Computed values

When neutral Vac_{Se} (site 1 of 2) in Cd5Zn5S8Se2 (Cm) (cell size N_atoms = 40) is calculated with DSH, the theoretical largest energy gap near the Fermi level is 2.452 eV and the theoretical gap between the highest occupied and lowest unoccupied levels is 2.452 eV.

When Pd_{Au} in Au3Cu2Zn3 (P-62m) (sublattice concentration 1/9) is calculated with HSE06 hybrid DFT, the substitutional energy is -0.8 eV.